We ran a collision-limit estimate on ωB97M-V//PBE0-D3(BJ) on the gas-phase reaction Ni(mmp)2 → Ni(mmp) + mmp (mmp: 1-methoxy-2-methyl-2-propoxo) (remark: not checked against measurements) and found that its upper bound on log10(k∞/s⁻¹) at 200 °C is -24.8, its upper bound on log10(k∞/s⁻¹) at 300 °C is -16.8 and its upper bound on log10(k∞/s⁻¹) at 400 °C is -11.1.
When the gas-phase reaction SnMeCl3 → SnCl3 + Me is calculated with a collision-limit estimate on PBE0-D3(BJ) (remark: not checked against measurements), the upper bound on log10(k∞/s⁻¹) at 200 °C is -12.1, the upper bound on log10(k∞/s⁻¹) at 300 °C is -6.8 and the upper bound on log10(k∞/s⁻¹) at 400 °C is -3.1.